DFT results

| crystal | symmetry | system | functional | result |
|---|---|---|---|---|
| La4Al3O10 | I4/mmm | (001) face | r2SCAN+rVV10 | surface formation energy 1.13 J m-2 |
| rock-salt BaO | - | - | a model fitted to full electron-phonon transport (PBEsol, on bands fitted to HSE06's) | n-type PF_max (averaged over directions, model fitted to full electron-phonon matrix elements) 5.5 μW/(cm K²) |
| orthorhombic LaTaO4 | - | carriers: electrons | HSE06 without spin-orbit coupling, over all directions | electron effective mass m* 1.50 m0 |
| TbPdSb2 | P4/nmm | - | r2SCAN, with independent particles | imaginary part of the film's refractive index at 193 nm 1.99; thin-film refractive index (n) at λ = 193 nm 1.57; thickness for OD 3 at 193 nm 54 nm |
| MgBe2S3 | Cc | - | Boltzmann equation in r2SCAN | fraction of the phonon thermal conductivity carried by interband tunneling at 300 K (r2SCAN BTE) 1.28 %; ratio of largest to smallest principal lattice thermal conductivity at 300 K from the phonon Boltzmann equation at the r²SCAN level 1.03; smallest principal value of the lattice thermal conductivity tensor at 300 K from the Boltzmann transport equation with r²SCAN 21.75 W/m-K; average phonon broadening relative to mode frequency at 300 K from the BTE with the r2SCAN functional 0.65 %; average κL (r2SCAN, 300 K) 22.1 W/m-K |
| Mg2Ag5Cd5 | C2/m | - | r2SCAN meta-GGA | modulus of rigidity 18 GPa; Young's modulus 49 GPa |
| Sc5TiN6 | C2/m | - | r2SCAN+DMFT at 600 K | relative change in resistivity for a tenfold reduction in the assumed scattering rate 89 % |
| ordered AlSb0.5P0.5 | I-42d | - | Boltzmann equation in r2SCAN | fraction of the phonon thermal conductivity carried by interband tunneling at 300 K (r2SCAN BTE) 0.49 %; ratio of largest to smallest principal lattice thermal conductivity at 300 K from the phonon Boltzmann equation at the r²SCAN level 1.08; smallest principal value of the lattice thermal conductivity tensor at 300 K from the Boltzmann transport equation with r²SCAN 29.73 W/m-K; average phonon broadening relative to mode frequency at 300 K from the BTE with the r2SCAN functional 0.40 %; lattice thermal conductivity (κxx + κyy + κzz)/3 at 300 K (r2SCAN, BTE) 31.29 W/m-K |
| Mg2CdTe3 | Cc | - | r2SCAN+rVV10 | average volume per atom 33.8 Å3/atom |
| BaZnV2O7 | P21/c | - | r2SCAN+U | ε_inf 3.72; lowest optical phonon frequency ω_opt(Γ) 30 cm⁻¹; highest zone-centre phonon wavenumber with the longitudinal-optical (LO) correction 991 cm⁻¹; lowest polar transverse optical phonon frequency ωTO 30 cm⁻¹; birefringence in the static limit 0.801 |
| Hf3Te | I-4 | - | r2SCAN meta-GGA | formation energy -0.40 eV per atom |
| Mg2ZnS3 | Cmc2_1 | temperature: 300, grain: 20, mass of: Zn, mass: 24.3 | Boltzmann equation in the hybrid HSE06, with Zn's mass set to 24.3 | orientationally averaged κph at T = 300 K from the BTE with HSE06 force constants and an artificial mass for one element 28.16 W/m-K; largest eigenvalue of the κl tensor at 300 K (Peierls–Boltzmann equation, HSE06, mass of one species rescaled) 28.84 W/m-K; lattice thermal conductivity along the least conductive direction at 300 K (BTE, HSE06, atomic mass of one element changed) 26.83 W/m-K; ratio of maximum to minimum directional lattice thermal conductivity at 300 K from the Boltzmann transport equation with HSE06 and a modified atomic mass for one element 1.07; mean lattice thermal conductivity κl at 300 K from HSE06 Boltzmann transport, with all elements monoisotopic and one assigned a different mass 29.47 W/m-K; mean frequency-normalised phonon broadening at 300 K from HSE06 Boltzmann transport with one element's atomic mass artificially changed 0.69 % |
| Ge4Se3S | P-1 | - | HSE06 hybrid DFT | calculated smallest valence-to-conduction band separation at the same k-point 1.45 eV |
| La2Ni4GeP3 | P4mm | - | r2SCAN meta-GGA | average volume per atom 15.9 Å3/atom |
| MgCd2ZnTe4 | I-4 | (110) surface | r2SCAN+rVV10 | surface formation energy 0.41 J m-2 |
| Lu6Te2S | P2_1/c | - | r2SCAN meta-GGA | net magnetic moment μ 0.00 Bohr magnetons per atom |